According to LDA+SOC, NiCrSb2 (P63/mmc) (remark: not the ground state) has a computed energy gap of 0.00 eV.

At the DFT (r2SCAN) level, CaMn2O5 (Pmmn) (remark: not the ground state) shows a formation enthalpy of -2.27 eV per atom.

According to HISS, CS2 (P42/mnm) (at 2 GPa) has a computed energy gap of 3.39 eV.

At the r²SCAN+D3(BJ) level, coronene (C24H12) (under an applied pressure of 3 GPa) (remark: without LO-TO splitting) shows an ω_max(Γ) of 3258 cm-1.